At the HSE06 level, an atomically thin sheet of rhombohedral antimony triiodide (layer count 1) shows a valence band maximum below the vacuum level of 6.6 eV. At the GGA-PBEsol level, the (10-10) surface plane of cinnabar-type cadmium telluride (13.3 Å thin film) (remark: doubtful: it includes the strain energy of another functional's geometry) shows a surface formation energy of 0.6 J/m2. According to HSE06@PBE, the (11-20) surface plane of MgCd2Te3 (space group No. 156) (9.3 Å thin film) has a valence band maximum below the vacuum level of 5.9 eV. According to HSEsol, P at the N position (site 2 of 6) in In3GaAl2N6 (space group No. 1) (1 out of 12) has a calculated maximum bandgap in the neighbourhood of the Fermi energy of 1.005 eV and a calculated electronic gap between occupied and empty levels of 1.005 eV.